Simulation summary

Cu(dmap)2* → Cu(CH3N(CH3)CH2CH(CH2)O)(dmap)* + H*, θ-CuAl2(001) (Al-terminated), 2.7 C2H5 nm⁻² precoverage, 1.83 nm² cell, dmap: 1-dimethylamino-2-propoxide | harmonic transition-state theory on RPBE//rev-vdW-DF2 (remark: the surface itself rearranges; an adsorbed state may be short-lived; may be too fast, as any rise to the separated fragments isn't counted) | base-10 logarithm of the forward reaction rate constant in s⁻¹ at 200 °C: -2.2 | base-10 logarithm of the forward reaction rate constant in s⁻¹ at 300 °C: 0.5 | base-10 logarithm of the forward reaction rate constant in s⁻¹ at 400 °C: 2.4
reaction TiO(CH3CH(CH3)O)2* → Ti(CH3CH(CH3)O)2* + O* on N/Ti-terminated TiN(100) | r²SCAN+rVV10//rev-vdW-DF2 (remark: the same calculation in rev-vdW-DF2 missed its lab check) | forward barrier E_a,fwd, referenced to the adsorbed reactant: 2.74 eV
Al- and H-doped o-HfO2 (Pca2₁), Al on 6.25% of cation sites and H on 3.12% of anion sites, fully relaxed, one Hf30Al2O62H2 SQS, uniform switching through the tetragonal P4_2/nmc structure | HSE06 on r²SCAN+rVV10 geometries (remark: the tetragonal structure is distorted) | calculated band gap (at the transition state): 5.98 eV
aqueous-phase scission of the aluminum–nitrogen bond in Al(OH)2(H2O)-NHAl(OH)2(H2O) (a molecular model for AlN) by HCl, direct mechanism with no adduct intermediate, 3 additional explicit waters, preformed etchant complex at 1 mol/L | ωB97M-V/SMD//B3LYP-D4 (remark: this method missed its lab check; includes the metal's uptake of water; the metal may hold too few waters; forms with a further bridge, which can be much lower, were left out) | free energy of the pre-reaction complex with respect to the isolated reactants at 25 °C: -48.6 kJ mol⁻¹ | ΔG(separated reactants → TS, 25 °C) for concerted Al–Cl formation and Al–N cleavage: 13.2 kJ mol⁻¹ | G(product complex) − G(separated reactants) at 25 °C: -79.9 kJ mol⁻¹
solid LaCl3 (P63/m), etch reaction LaCl3(s) + HBr(g) → LaCl2Br(g) + HCl(g) | ωB97M-V//r²SCAN+rVV10 (remark: only r2SCAN+rVV10 has a lab check's verdict) | overall reaction energy per removed atom: 3.74 eV
a-InGaZnO (In:Ga:Zn = 3:1:1), O atom (bonded to 2 In, 1 Ga and 1 Zn; 2.65 Å from the defect) at an O vacancy holding one H (charge +1; as H on metal; the missing O was bonded to 1 In and 2 Ga; nearest metals Ga at 1.9 Å, Ga at 2.2 Å, In at 2.8 Å, In at 3.4 Å and In at 3.5 Å) | r²SCAN (remark: not checked against measurements; a learned potential made the glass; without the cell's charged background, about 0.2 eV higher per unit of positive charge; with the core hole its sign may differ) | initial-state O 1s core-level shift (CLS) from the mean O binding energy in the defect-free film: -0.56 eV | initial-state ΔBE(O 1s) vs. the same atom without the defect: -0.18 eV
solid C10H20ClN2Sb (SMILES CC(C)(C)[N]1C=C[N](C(C)(C)C)[Sb]1[Cl]), molecular crystal, space group Pbca, 8 formula units per primitive cell | rev-vdW-DF2 (remark: the crystal's bond lengths may be wrong, to judge by measurements) | mean r(Sb–Cl): 2.758 Å | mean r(Sb–N): 2.042 Å | shortest Sb···Cl contact between neighbouring molecules: 3.75 Å | shortest Sb···H contact between neighbouring molecules: 3.32 Å | shortest Cl···H contact between neighbouring molecules: 2.76 Å
WN (tungsten mononitride) (Pm-3m), F_i migration, F replacing N at rest, the N atom kicked out, gas reference F2 at 1 bar, dilute, no compounds formed | r²SCAN + harmonic transition-state theory (remark: not checked against measurements; the lowest interstitial has a host atom off its site, which may take a high barrier to reach; in the undisturbed crystal it would dissolve less, bind to vacancies much more strongly and perhaps move faster; a lower path may have been missed; reaching this path from the most stable site may cost more; beyond the dilute limit, so only a formal value) | log₁₀ of the permeability Φ (atoms m⁻¹ s⁻¹) at 800 °C: 1.6
reactant complex (RC) of the oxidative addition IrCl3(g) + SiH2Cl2(g) → IrH(SiHCl2)Cl3(g), in the S = 1 spin state | ωB97X-D3(BJ) | molar entropy at 298 K and 1 bar referenced to the isolated reactants: -166.4 J/(mol K) | length of the extra iridium-chlorine bond connecting the two reaction partners: 2.39 Å | Mayer bond order for the additional inter-reactant Ir-Cl bond: 0.47 | length of the extra chlorine-silicon bond connecting the two reaction partners: 2.98 Å | Mayer bond order for the additional inter-reactant Cl-Si bond: 0.17 | q_Hirshfeld (first reactant fragment): -0.21 e
low-cristobalite SiO2(101) (single-silanol coverage: 4.9 nm⁻²), band of the O-H stretch of weakly hydrogen-bonded OH bonded to Si (the higher in wavenumber of 2 such; 2 modes per cell) at the reacting site before the step Hf-O-H* + HfCl4 → Hf-O-HfCl3* + HCl (earlier: HfCl4 binds at O-H and loses Cl as HCl, then H2O replaces the grafted group's Cl with OH, releasing HCl (three times)), A_cell = 1.6 nm² | r²SCAN+rVV10 (remark: such values missed their lab check in r2SCAN+rVV10; rough for a hydrogen-bonded group) | anharmonic vibrational frequency in the Morse approximation: 3571 cm⁻¹
a-InGaZnO (In:Ga:Zn = 3:2:1), H atom (neighbours Ga at 1.57 Å (which has 3 O), Zn at 1.95 Å (4 O); nearest O at 2.36 and 2.57 Å) at an O vacancy with one H 3.3 Å away (charge 0; as H on metal; the missing O was bonded to 1 Ga and 3 Zn; the metals nearest to the vacant site are Ga at 1.7 Å, In at 1.9 Å, Zn at 2.2 Å, Ga at 3.3 Å and In at 3.8 Å) | r²SCAN (remark: a learned potential made the glass; this form is never the stable one in HSE06) | s-projected atomic spin population (PAW sphere): 0.002 electrons
intermetallic Cu3Al (Pmmn), C-vacancy pair (C_i–V_Cu), 2b-site Cu vacancy (a shorter than b) | RPBE + defect scattering theory (remark: not checked against measurements) | orientationally averaged specific residual resistivity (dilute limit): 11.8 μΩ cm per at.%